{"formula": "perovskite-type CaTiO3 incorporating 1 Al on the Ti sublattice and 1 H in the interstices per 8 formula units", "case": "lowest arrangement found, stress-free, space group P1, pseudocubic axes a ≤ b ≤ c", "xc": "PBEsol on r²SCAN+rVV10 geometries", "remark": "not checked against measurements", "average a-axis dynamical effective charge of hydrogen [e]": 0.86, "⟨Z*_bb⟩ of H [e]": 0.35, "mean H Born charge Z* parallel to the c axis [e]": 0.80}
{"formula": "perovskite-type SrTiO3 incorporating 1 Ga on the Ti sublattice and 1 H in the interstices per 4 formula units", "case": "lowest arrangement found, stress-free, space group Pm, pseudocubic axes a ≤ b ≤ c", "xc": "PBEsol on r²SCAN+rVV10 geometries", "remark": "not checked against measurements", "average a-axis dynamical effective charge of hydrogen [e]": 0.62, "⟨Z*_bb⟩ of H [e]": 0.34, "mean H Born charge Z* parallel to the c axis [e]": 0.78}